Computed values

## baddeleyite-type HfO2, W_Hf–Mg_Hf complex, charge -2, spin 1, about C1 symmetry, nucleus: O with 2 Hf at 2.04 to 2.09 Å and 1 W at 2.06 Å, 2.06 Å from the atom with the most spin
r²SCAN on HSE06 geometries results
remark: in a test radical the isotropic part was over 25% off the all-electron value
a_iso(¹⁷O): -2.37 MHz
anisotropic ¹⁷O hyperfine coupling constant b (A∥ = a + 2b): -2.66 MHz

## monoclinic ZrO2, Ta_Zr–N_O complex, charge +1, spin 1/2, on the O site with 3 Zr at a mean 2.09 Å, about C1 symmetry, nucleus: O with 1 Ta at 1.93 Å and 2 Zr at 2.17 to 2.24 Å, 2.67 Å from the atom with the most spin
PBEsol on HSE06 geometries results
remark: this charge is never the stable one
a_iso(¹⁷O): -11.7 MHz
anisotropic ¹⁷O hyperfine coupling constant b (A∥ = a + 2b): -11.8 MHz
oxygen-17 quadrupole coupling constant (QCC): -1.41 MHz
Voronoi spin population of the atom: 0.075 electrons

## corundum (Al2O3), F_O–C_Al complex, charge +3, spin 1/2, about C1 symmetry, nucleus: O with 4 Al at 1.87 to 2.06 Å, 2.43 Å from the atom with the most spin
r²SCAN on HSE06 geometries results
remark: in a test radical the isotropic part was over 25% off the all-electron value
a_iso(¹⁷O): -30.2 MHz
anisotropic ¹⁷O hyperfine coupling constant b (A∥ = a + 2b): -31.6 MHz

## HfZrO4 (Pc), Al on Hf's site next to Ta on Hf's site, polar orthorhombic phase, Hf and Zr in alternate (001) planes, charge +1, spin 1/2, about C1 symmetry, nucleus: O with 1 Al at 1.95 Å, 1 Zr at 2.37 Å and 1 Hf at 2.47 Å, with the most spin
DD-PBE0 on HSE06 geometries results
a_iso(¹⁷O): -44.0 MHz
anisotropic ¹⁷O hyperfine coupling constant b (A∥ = a + 2b): -117 MHz
oxygen-17 quadrupole coupling constant (QCC): -12.5 MHz
Voronoi spin population of the atom: 0.768 electrons

## alpha-quartz SiO2, S_O–Al_Si complex, charge +2, spin 1/2, about C1 symmetry, nucleus: O with 1 Si at 1.61 Å and 1 Al at 1.68 Å, 2.82 Å from the atom with the most spin
r²SCAN on HSE06 geometries results
remark: in a test radical the isotropic part was over 25% off the all-electron value
a_iso(¹⁷O): -16.3 MHz
anisotropic ¹⁷O hyperfine coupling constant b (A∥ = a + 2b): -6.38 MHz